First-principles data

- bare silicon (001) surface with a 2×1 reconstruction, band of the Si-H stretch of SiH2 bonded to C and Ge (2 modes per cell) at the reacting site after the step SiH3CH3(g) → SiH2CH3* + H* (at the two atoms of one dimer (bare Si and bare Ge)), cell area 2.4 nm²: r2SCAN+rVV10 (remark: not checked against measurements; this method's intensities are noisy on Si and Ge, and weak ones by twofold or more; the product may have lower forms) infrared band strength per cell for out-of-plane polarisation 28 km/mol
- alpha-cristobalite SiO2 (101) surface carrying 4.9 × 10¹⁴ single silanols/cm², band of the bend of CH bonded to two C and Ru (the 2nd highest in wavenumber of 5 such; one mode per cell) at the reacting site after the step O-H* + RuCp2 → O-Ru(C5H5)* + CpH, cell area 1.6 nm²: rev-vdW-DF2 (remark: not checked against measurements; the product may have lower forms) infrared band strength per cell for out-of-plane polarisation 0.0 km/mol